According to SevenNet-l3i5 (machine-learned potential), LuHfZr2N4 (P2/m) has a modulus of rigidity (Hill average) of 125.9 GPa, an aggregate Young's modulus Y (VRH) of 321.9 GPa, a Voigt-Reuss-Hill Poisson ratio ν_VRH of 0.278, a polycrystalline P-wave velocity of 6.413 km s⁻¹, a transverse elastic wave velocity in the polycrystal of 3.554 km s⁻¹ and a Debye temperature derived from elastic moduli of 510.3 K.
According to PET-MAD-S 1.6 (machine-learned potential), InGa4N2As3 (R3m) (-1.2% uniaxial strain along [11-20]) has an E_strained − E_unstrained of 0.662 meV per atom and a σ_uniaxial (tensile > 0) of -0.905 GPa.
According to PBE0, ZrSi2O6 (C2) has a theoretical minimum vertical band gap of 7.964 eV.
At the HSE06+D3 level, C4H6O2 (Fdd2) (at 8 GPa) shows a theoretical minimum vertical band gap of 6.154 eV.